At the r2SCAN meta-GGA level, Ca3N (space group P63/mcm) shows a ρ of 1.89 g/cm^3, a signed distance to the hull of all other phases (positive above) of 26 meV per atom, an E_coh of 3.41 eV/atom and an electronic density of states at the Fermi level N(EF) of 0.46 per eV per atom.
According to r2SCAN+D4, LiGaCl4 (space group P21/c) has a ρ of 2.55 g/cm^3 and a signed distance to the hull of all other phases (positive above) of -45 meV per atom.
According to r2SCAN meta-GGA, Sr2GaSn (space group No. 26) has a ρ of 4.58 g/cm^3 and an E_coh of 3.08 eV/atom.
At the r2SCAN meta-GGA level, LiMg4BiSb2 (space group No. 166) shows a ρ of 4.44 g/cm^3, a signed distance to the hull of all other phases (positive above) of 22 meV per atom and an E_coh of 2.48 eV/atom.
According to r2SCAN+rVV10, anti-Th3P4-type La4Bi3 has a ρ of 8.19 g/cm^3, a signed distance to the hull of all other phases (positive above) of 16 meV per atom, an E_coh of 4.64 eV/atom and an electronic density of states at the Fermi level N(EF) of 0.68 per eV per atom.
According to DFT (PBE), Fe3IrN (space group Pm-3m) has a ρ of 11.13 g/cm^3, a signed distance to the hull of all other phases (positive above) of 76 meV per atom, an E_coh of 5.49 eV/atom and an electronic density of states at the Fermi level N(EF) of 1.04 per eV per atom.
At the r2SCAN+rVV10 level, LiBaSb (space group P63/mmc) shows a ρ of 4.66 g/cm^3, a signed distance to the hull of all other phases (positive above) of -70 meV per atom and an E_coh of 3.36 eV/atom.
At the r2SCAN+rVV10 level, Ag2HgSI2 (space group No. 36) shows a ρ of 6.34 g/cm^3, a signed distance to the hull of all other phases (positive above) of 5 meV per atom and an E_coh of 2.44 eV/atom. Experiment gives Ag2HgSI2 (orthorhombic) a density of 6.35 g/cm³ (X-ray density).
According to r2SCAN meta-GGA, Li5(O2)F3 (space group No. 2) has a ρ of 2.48 g/cm^3 and an E_coh of 4.03 eV/atom.
According to r2SCAN meta-GGA, NiRhBe2 (space group No. 225) has a ρ of 7.75 g/cm^3, a signed distance to the hull of all other phases (positive above) of -18 meV per atom, an E_coh of 5.03 eV/atom and an electronic density of states at the Fermi level N(EF) of 0.27 per eV per atom.
According to r2SCAN+D4, UOI4 (space group I4/m) has a ρ of 5.58 g/cm^3 and a signed distance to the hull of all other phases (positive above) of 74 meV per atom.
At the r2SCAN meta-GGA level, LuY(BO3)2 (space group No. 13) shows a ρ of 5.48 g/cm^3 and an E_coh of 7.12 eV/atom.
According to r2SCAN meta-GGA, Zr3Ti2Sb3Se (space group No. 193) has a ρ of 7.37 g/cm^3, an E_coh of 4.89 eV/atom and an electronic density of states at the Fermi level N(EF) of 0.586 per eV per atom.
At the r2SCAN meta-GGA level, Ta3Ru4Rh2B6 (space group No. 1) shows a ρ of 11.99 g/cm^3, a signed distance to the hull of all other phases (positive above) of 13 meV per atom, an E_coh of 7.04 eV/atom and an electronic density of states at the Fermi level N(EF) of 0.44 per eV per atom.
According to r2SCAN meta-GGA, cubic RbGeBr3 (space group Pm-3m) has a ρ of 3.97 g/cm^3, a signed distance to the hull of all other phases (positive above) of 31 meV per atom and an E_coh of 2.89 eV/atom.
At the r2SCAN+rVV10 level, tribasic sodium phosphate (Na3PO4) (space group No. 31) shows a ρ of 2.54 g/cm^3, a signed distance to the hull of all other phases (positive above) of 22 meV per atom and an E_coh of 4.68 eV/atom. As measured, Na3PO4 (P-421c) has a cohesive energy of 3550.7 kJ/mol, or 4.6 eV per atom (enthalpy of atomisation at 298 K).
According to r2SCAN meta-GGA, Zr3Rh2 (space group No. 186) has a ρ of 8.26 g/cm^3, an E_coh of 6.23 eV/atom and an electronic density of states at the Fermi level N(EF) of 1.011 per eV per atom.
According to r2SCAN+rVV10, mercury(I) molybdate (Hg2MoO4) (space group No. 52) (no spin) has a ρ of 7.35 g/cm^3 and an E_coh of 4.03 eV/atom.
At the r2SCAN+rVV10 level, AgTaSe3 (space group No. 63) shows a ρ of 8.31 g/cm^3, an E_coh of 4.54 eV/atom and an electronic density of states at the Fermi level N(EF) of 0.037 per eV per atom.
According to r2SCAN meta-GGA, K2PdH5 (space group I4/mmm) has a ρ of 2.44 g/cm^3, a signed distance to the hull of all other phases (positive above) of 21 meV per atom and an E_coh of 2.49 eV/atom.
According to r2SCAN meta-GGA, ordered NaCd0.5Zn0.5F3 (space group No. 14) has a ρ of 4.52 g/cm^3, a signed distance to the hull of all other phases (positive above) of 35 meV per atom and an E_coh of 3.69 eV/atom.
At the r2SCAN+D4 level, PtHfSe2S2 (space group No. 164) shows a ρ of 7.26 g/cm^3 and a signed distance to the hull of all other phases (positive above) of 6 meV per atom.
At the r2SCAN meta-GGA level, LiMoTc2 (space group No. 225) shows a ρ of 8.97 g/cm^3, an E_coh of 4.71 eV/atom and an electronic density of states at the Fermi level N(EF) of 1.02 per eV per atom.
At the r2SCAN meta-GGA level, tetragonal thorium dicarbide (space group No. 131) shows a ρ of 8.82 g/cm^3, a signed distance to the hull of all other phases (positive above) of 364 meV per atom, an E_coh of 7.09 eV/atom and an electronic density of states at the Fermi level N(EF) of 0.56 per eV per atom. Experimentally, ThC2 (monoclinic, C2/c) has a density of 9 g/cm³ (298 K) and a cohesive energy of 7.35 eV per atom (atomization energy from thermochemical data at 298 K).
At the r2SCAN+rVV10 level, SnHPO3·H2O (space group No. 1) shows a ρ of 3.51 g/cm^3, a signed distance to the hull of all other phases (positive above) of 51 meV per atom and an E_coh of 4.26 eV/atom.
According to r2SCAN+rVV10, Pb2Al2Te5 (space group No. 164) has a ρ of 6.04 g/cm^3 and an E_coh of 3.34 eV/atom.
According to r2SCAN+rVV10, tellurium(IV) oxide (TeO2) (space group No. 88) has a ρ of 5.38 g/cm^3, a signed distance to the hull of all other phases (positive above) of 154 meV per atom and an E_coh of 3.70 eV/atom. Experimentally, TeO2 (P41212) has a cohesive energy of 241.8 kcal/mol. Experimentally, TeO2 (paratellurite, P41212) has a density of 6 g/cm³ (293 K).
According to rev-vdW-DF2, Zn2P2Se6 (space group R-3) has a ρ of 4.84 g/cm^3 and a signed distance to the hull of all other phases (positive above) of 13 meV per atom.
At the r2SCAN meta-GGA level, δ-magnesium tetrahydroborate shows a ρ of 0.95 g/cm^3, a signed distance to the hull of all other phases (positive above) of 31 meV per atom and an E_coh of 3.20 eV/atom. In experiments on it, the density is 0.987 g/cm³ (δ).
According to r2SCAN+D4, HgIF (space group No. 36) has a ρ of 6.92 g/cm^3 and a signed distance to the hull of all other phases (positive above) of 89 meV per atom.
At the r2SCAN meta-GGA level, Na3LuSb2F12 (space group No. 143) shows a ρ of 5.14 g/cm^3, a signed distance to the hull of all other phases (positive above) of 42 meV per atom and an E_coh of 4.36 eV/atom.
At the r2SCAN meta-GGA level, Ca3Rh2O6 (space group No. 12) shows a ρ of 5.09 g/cm^3, a signed distance to the hull of all other phases (positive above) of 74 meV per atom and an E_coh of 5.26 eV/atom.